Q: What does r2SCAN give for substitutional Mo on Ni sites at the (110) twin boundary of MnP-type NiSi (solute on the Ni site 2.7 Å away from the interface plane, boundary area of 0.68 nm² per solute atom) (remark: not checked against measurements)?
A: The segregation energy from a substitutional site in bulk NiSi (negative if bound) is -0.22 eV.